Simulation summary

Compound & Space group & Case & Method & Remark & Result & experiment \\
\hline
wurtzite AlN & P63mc & Ge on Al's site next to a vacancy of Al, charge 0, spin 1, about C1 symmetry, nucleus: Al with 4 N at 1.87 to 1.89 Å, 1.87 Å from the atom with the most spin, the higher in isotropic coupling's size of 2 such & PBEsol on HSE06 geometries & the isotropic part lacks core polarization & ²⁷Al Fermi contact coupling A_iso -11.8 MHz; ²⁷Al dipolar hyperfine coupling b (A∥ = a_iso + 2b) 0.44 MHz & - \\
amorphous mixed oxide of indium, gallium and zinc in the atomic proportions 10:1:1 & - & O atom (bonded to 2 In and 1 Zn at 1.86 to 2.13 Å), defect-free, quenched sample 7 & r²SCAN with semicore states & such values missed their lab check; a learned potential made the glass & ¹⁷O C_Q 3.43 MHz & - \\
reaction SiH3N(CH3)2* → N(CH3)2* + SiH3* on Ru/Si-terminated CsCl-type RuSi(110) precovered with 3.1 PF3 per nm² & - & 0.97 nm² cell & harmonic transition-state theory on r²SCAN+rVV10//rev-vdW-DF2 & the same calculation in rev-vdW-DF2 missed its lab check on clean surfaces' barriers; the surface itself rearranges; no saddle was found on the path; may be too fast, as any rise to the separated fragments isn't counted & log10 of the forward rate coefficient in s⁻¹ at 200 °C 2.1; log10 of the forward rate coefficient in s⁻¹ at 300 °C 4.0; log10 of the forward rate coefficient in s⁻¹ at 400 °C 5.3; log₁₀ of the reaction probability per gas-surface collision at 300 °C, without blocking by the layer -0.1 & - \\
cubic CdTe & - & tin substitutional on cadmium, in its lowest form at each charge & r2SCAN & not checked against measurements & ε(+2/+1) − Ev 0.37 eV; shift per unit pressure of the (+2/+1) defect level measured from the valence band edge, ET − EV -4 meV/GPa; d[EC − ε(+2/+1)]/dP 83 meV/GPa & CdTe (F-43m): defect level above the valence band 0.8 eV (for Sn, deep donor, Sn2+/3+ level) \\
monoclinic ZrO2 & P21/c & Nb on Zr's site next to a vacancy of O, charge -1, spin 1, on the O site with 4 Zr at a mean 2.21 Å, about C1 symmetry, nucleus: Zr with 6 O at 2.08 to 2.20 Å, 3.31 Å from the atom with the most spin & DD-PBE0 on HSE06 geometries & hardly checked against measurements for such a metal; the isotropic part is numerically unsure by about 3 MHz; the isotropic part lacks core polarization & ⁹¹Zr Fermi contact term A_iso 9.12 MHz & - \\
Si(100)-(2×1), with one F on each dimer atom & - & surface Si atom (bonded to 3 Si, and to O of the adsorbate; 1.5 Å below the adsorbate-free surface's top heavy atom) beside reacted Si(OEt)4 (split into C6H15FO3Si (with F from the slab, with no bond to the surface) and C2H5O (on Si)), coverage 0.85 per nm² & PBEsol ΔSCF on r²SCAN+rVV10 geometries & its lab check passed, but had no case like this; other products may be lower & binding energy Eb of the silicon 2p3/2 level with respect to the vacuum level of the surface without adsorbates (calibrated to one measured line) 106.19 eV; Si 2p3/2 binding energy shift relative to the substrate peak 0.56 eV & - \\
non-crystalline HfOF2 & - & reaction Hf* + 4 F* + HNMe2(g) → Hf vacancy + HfF3(NMe2)(g) + HF(g) at a top Hf atom (originally bonded to 6 F), 1.39 nm² cell & HSE06-D3(BJ)//r²SCAN+rVV10 & r2SCAN+rVV10 missed its lab check on which materials etch; one site of one small amorphous model & overall ΔE per removed atom 3.58 eV & - \\
water-induced Si–C bond rupture in a low-κ organosilicate modeled as a Si(CH3)(OH)2-CH3 cluster in aqueous solution & - & 3 further explicit waters, in pure water, dissociative path & B3LYP-D4/C-PCM & this method missed its lab check & free energy rise between the two structures that determine the ωB97M-V barrier (25 °C) 192.8 kJ mol⁻¹ & - \\
Hf migration along the Σ5 (210)[001] symmetric tilt grain boundary in fcc Ir & - & - & r2SCAN & this method missed its lab check & energy of substitutional Hf relative to the lowest-energy Hf configuration there 0.00 eV; energy of the Hf_Ir–v_Ir pair above the most favourable Hf configuration there 0.59 eV; excess energy of interstitial or interstitialcy Hf over the most favorable Hf state there 1.75 eV & - \\
Mg at the Mo/TiN coincidence phase boundary, (110) plane of Mo against the N-terminated (111) plane of TiN & - & one solute atom per 0.98 nm², matched at 14:13 surface cells, rotated by 0.8°, TiN strained by 0.2% and -2.7% & RPBE & not checked against measurements; an idealized interface, with no sites tried inside the TiN & E_seg,min (from a bulk Mo substitutional site, negative if bound) -0.97 eV & - \\
bare rutile TiO2(110) & - & N atom (in C6H14N; bonded to 2 C, and to Ti of the surface) of the adsorbed product of the step SiH3(NiPr2) → SiH3* + NiPr2*, coverage 0.87 per nm² & r²SCAN on r²SCAN+rVV10 geometries & the product may have lower forms & ground-state q_Bader(N) -1.15 e; Bader charge of N with the core hole (hole charge included) -1.14 e; screening electrons gained by the adsorbate with the core hole (Bader count, which overstates charge transfer) 0.45 & - \\
zinc atom in place of scandium at the Σ5 [001](310) symmetric tilt grain boundary in L12 Al3Sc & - & one solute atom per 1.06 nm² & PBEsol & not checked against measurements & solute binding energy at the most stable site relative to a substitutional site in bulk Al3Sc, negative if bound -0.95 eV & - \\
diamond (C) & - & rhenium substitutional, charge +1, 2 unpaired electrons, no free-carrier scattering, 1e20 defects/cm³ & r²SCAN + T-matrix and Boltzmann transport & this method missed its lab check on dopants that give free carriers; leaves out scattering by the defect's spin or reorientation & decrease in the lattice contribution to the thermal conductivity at room temperature 83 %; excess thermal resistivity at room temperature 2.1 m K/kW & - \\
GaAlAs2 (P-4m2) with Se on 6.25% of the As sites (1.4×10²¹ cm⁻³) & - & ordered alloy, periodic array of neutral dopants, at the undoped r2SCAN lattice, no spin-orbit coupling & LAK on r²SCAN geometries & not checked against measurements; the sampled k-points may miss some valleys & electron Fermi energy (EF − Ec) with the donors replaced by host atoms and their electrons compensated by jellium 0.496 eV & - \\
bare Au(111) surface & - & ordered monolayer of the sulfonic acid C10H5F17O3S (R-SO3H → RSO3* + ½ H2, R = 1H,1H,2H,2H-perfluorodecyl), 2.75 molecules per nm², 1 per cell & BEEF-vdW on rev-vdW-DF2 geometries & this kind of calculation missed its lab check; such changes were mostly too negative; without the herringbone reconstruction & ΔWF upon coating 0.90 eV & - \\
P42/nmc tetragonal ZrO2, Ba on 6.25% of cation sites, compensating O vacancies on 3.12% of O sites & - & clamped to the polar phase's (001) plane at 0% biaxial strain, in its own lowest orientation, one quasi-random Zr30Ba2O62 cell & PBEsol & the same calculation in r2SCAN+rVV10 missed its lab check; the tetragonal cell is distorted, and is tetragonal only on average & energy relative to the polar o-phase (Pca2_1) film 25.5 meV per formula unit & - \\
α-cristobalite SiO2(101) with 4.9 single silanols per nm² & - & band of the O-H stretch of OH bonded to Si and Zr (one mode per cell) at the reacting site before the step Zr-O-H* + HfCl4 → Zr-O-HfCl3* + HCl (earlier: ZrCl4 binds at O-H and loses Cl as HCl, then H2O replaces the grafted group's Cl with OH, releasing HCl (three times)), 1.6 nm² cell & PBEsol & - & d_avg of the bonds involved in the stretching mode 0.982 Å & - \\
surface reaction CCCHCC_ads → CCHCC_ads + C_ads at the Al/Ru-terminated (110) surface of RuAl & - & - & harmonic transition-state theory on RPBE//rev-vdW-DF2 & - & log10 of the forward rate coefficient in s⁻¹ at 200 °C -3.8; log10 of the forward rate coefficient in s⁻¹ at 300 °C -0.9; log10 of the forward rate coefficient in s⁻¹ at 400 °C 1.3; log10(k_rev/s⁻¹) at 300 °C, per site at unit coverages -5.1 & - \\
monoclinic HfO2 & - & tin substitutional on hafnium neighboring a hydrogen interstitial defect, net spin 0 μB at charge +1 and 1 μB at charge 0 & HSE06 & one charge is never the lowest (negative U) & ε(+1/0) − Ev 4.46 eV; donor ionization energy (+1/0) 1.26 eV & - \\
adsorbate-free β-Ga2O3(010) & - & surface Ga atom (bonded to 3 O, and to C of the adsorbate; 0.3 Å above the adsorbate-free surface's top heavy atom) beside reacted AlMe2(OiPr) (split into C4H10AlO (on Ga and O) and CH3 (on Ga)), coverage 0.73 per nm² & HSE06 ΔSCF on r²SCAN+rVV10 geometries & its lab check passed, but had no case like this; the surface is metastable, as it has a lower form; its calibration, in a metal, may not carry over; other products may be lower & binding energy Eb of the gallium 2p3/2 level with respect to the vacuum level of the surface without adsorbates (calibrated to one measured line) 1123.15 eV & - \\
zinc-blende InP & - & gallium substitutional on phosphorus, charge 0, spin 1, about C3v symmetry, nucleus: In with 1 Ga at 2.54 Å and 3 P at 2.57 Å, 2.54 Å from the atom with the most spin & HSE06 & the ground state is unsure; the isotropic part lacks core polarization & Fermi contact hyperfine parameter a of ¹¹⁵In -125 MHz; b(¹¹⁵In) (A∥ = a + 2b) -1.74 MHz & - \\
amorphous indium gallium oxide with an atomic In:Ga ratio of 1:2 & - & O atom (bonded to 2 In and 1 Ga; 3.73 Å from the defect) at an O vacancy holding one H (charge -1; as H on metal; the missing O was bonded to 3 In and 1 Ga; nearest metals Ga at 1.8 Å, In at 2.2 Å, In at 2.4 Å, In at 2.7 Å and Ga at 2.8 Å) & r2SCAN & such values missed their lab check; a learned potential made the glass; metals trap two of the electrons, and in HSE06 such forms are almost never as stable as charge +1; includes a lasting rearrangement of the glass & ¹⁷O C_Q 6.28 MHz; asymmetry ηQ of the quadrupole coupling tensor 0.26 & - \\
CuAu-I GaAlAs2 & - & iron substitutional on aluminum, an ordered alloy & r²SCAN with HSE06 band edges & less sure for a partly filled d or f shell; this method missed its lab check & acceptor ionization energy (0/-1) 0.91 eV; Ec − ε(0/-1) 0.93 eV & - \\
aqueous [GeCl(OH)2]⁻ & - & trigonal pyramidal, singlet & B3LYP-D4/C-PCM with no outer waters & - & Ge–Cl bond length 2.482 Å; shortest Ge–OH bond length 1.877 Å; maximum Ge–OH bond distance 1.892 Å & - \\
Ge(111) surface with each topmost Ge atom bonded to one H atom & - & etch step (*Ge)GeH(OH)2 + H2O(g) → *GeH + GeH(OH)3(g) (H2O breaking the last Ge-Ge back bond), 1.25 nm² cell & r²SCAN+rVV10 & - & ZPE correction to the activation energy from the adsorbed state -0.06 eV; ΔE_ZPE of the transition state vs. separated reactants 0.04 eV; change in zero-point energy upon adsorption, before reaction 0.1 eV; ZPE correction to the reaction energy (separated reactants → separated products) -0.04 eV & - \\
GaN (P63mc) with Zr on 6.25% of the Ga sites (2.7×10²¹ cm⁻³) & - & periodic array of neutral dopants, at the undoped r2SCAN lattice, no spin-orbit coupling & LAK on r²SCAN geometries & not checked against measurements; dopant states pin the Fermi level, so the carrier count is an estimate & band velocity relative to the undoped band's (corrected for the array's band folding, conduction band, at the level that 0.5 electrons per dopant would reach) 0.96; spectral weight kept by the unfolded band (conduction band, at the level that 0.5 electrons per dopant would reach) 85 %; share of the band on Zr (conduction band, at the level that 0.5 electrons per dopant would reach) 5.4 %; share of the band on the replaced atom before doping (conduction band, at the level that 0.5 electrons per dopant would reach) 2.3 % & - \\
SiC & F-43m & interstitial O at the C core of the Lomer edge dislocation, Burgers vector 1/2⟨110⟩, line along ⟨110⟩, glide plane (001), core structure: 5/7 ring, one defect per 12.3 Å of line & HSE06 on r²SCAN geometries & not checked against measurements; the crystal between the cell's cores is strongly sheared & thermodynamically stable defect charge state at the core, midgap Fermi level 0.00 e; equilibrium charge state q in the bulk for EF = E_VBM + Eg/2 0.00 e & - \\
amorphous mixed oxide of indium, gallium and zinc in the atomic proportions 2:1:2 & - & O atom (of a hydroxyl; neighbours Ga at 1.96 Å (which has 5 O), In at 2.26 Å (6 O), In at 2.26 Å (6 O); H at 1.004 Å; 1.0 Å from the defect) at interstitial H (charge +1; as a hydroxyl; nearest metals Ga at 2.5 Å, Ga at 2.5 Å, Zn at 2.6 Å, In at 2.7 Å and In at 2.7 Å) & HSE06 on r²SCAN geometries & such values missed their lab check; a learned potential made the glass; includes a lasting rearrangement of the glass & ¹⁷O C_Q -3.68 MHz; asymmetry ηQ of the quadrupole coupling tensor 0.58 & - \\
Y-doped polar orthorhombic HfO2 (Pca2₁) with Y on 12.5% of cation sites and charge-compensating vacancies on 3.12% of O sites & - & (001) film at +2% biaxial strain, one quasi-random Hf28Y4O62 cell & r²SCAN+rVV10 & - & mean net Bader charge of Y 2.25 e; mean net Bader charge of Hf 2.72 e; mean net Bader charge of O -1.38 e & - \\
a shorted capacitor of polar (Pca21) ZrO2 (001) between Ti-ended TiN(111) electrodes & - & 8 cation planes thick, rock-salt TiN strained to fit the film, abrupt single-domain model, polarization counted from cubic fluorite, with 1/2 N added for each outermost cation at its top interface, polarized toward the top interface, planes counted from the interface that the polarization points away from & r²SCAN+rVV10 & not checked against measurements & out-of-plane polar offset Δz(cation–anion) at cation plane 2 0.24 Å; out-of-plane polar offset Δz(cation–anion) at cation plane 3 0.26 Å; out-of-plane polar offset Δz(cation–anion) at cation plane 4 0.26 Å; out-of-plane polar offset Δz(cation–anion) at cation plane 5 0.26 Å; out-of-plane polar offset Δz(cation–anion) at cation plane 6 0.26 Å; out-of-plane polar offset Δz(cation–anion) at cation plane 7 0.18 Å & - \\
non-crystalline Sc2O3 & - & one H2 molecule, at one cell's bottleneck, in a ring of 3 Sc and 3 O atoms, centred 1.83 Å from the nearest atom of the undisturbed glass, closest contact H to O 1.87 Å & transition-state theory on r²SCAN+rVV10 & not checked against measurements; a learned potential made the glass; bonds of the glass change; for the intact gas, which may also react with the glass; uncertain by an order of magnitude or more; a real film may be far more permeable & decadic logarithm of the gas permeability coefficient in mol·m⁻¹·s⁻¹·Pa⁻¹ for that cell at infinite dilution and 25 °C -50.5; decadic logarithm of the gas permeability coefficient in mol·m⁻¹·s⁻¹·Pa⁻¹ for that cell at infinite dilution and 200 °C -36.9; decadic logarithm of the gas permeability coefficient in mol·m⁻¹·s⁻¹·Pa⁻¹ for that cell at infinite dilution and 400 °C -30.1 & - \\
zircon-type HfSiO4 & - & silicon-on-hafnium antisite, net spin 0 μB at charge 0 and 1 μB at charge -1 & DD-r²SCAN & from an extrapolated curve; such barriers missed their lab check, and real ones can be far lower & height of the crossing point above the initial-state minimum in the configuration coordinate diagram, electron capture at q = 0 0.08 eV & - \\